Compound & Symmetry & Functional & Result \\
\hline
K2RbSc3Te6 & Cm, No. 8 & DFT-PBEsol & ΔH_f -1.2 eV/atom \\
Al4N3P & I-42m, No. 121 & DFT-r2SCAN & average electron effective mass 0.28 m₀ \\